Formula & Symmetry & Method & Near-Fermi-level density of states (DOS, window half-width ≈ 0.2 eV) [states/eV per atom] & Mean Fermi velocity ⟨v$_F$⟩ [10⁵ m/s] & Direction-averaged Drude plasma frequency [eV] & Intraband plasma frequency ω$_p$ (E ∥ ab) [eV] & Drude plasma energy ħω_p along the c axis [eV] & ⟨ρλ⟩ (orientational average) [10⁻¹⁶ Ω m²] \\
\hline
Ti2NbSn & P4/mmm & r²SCAN & 0.694 & 3.739 & 3.921 & 3.994 & 3.770 & 13.58 \\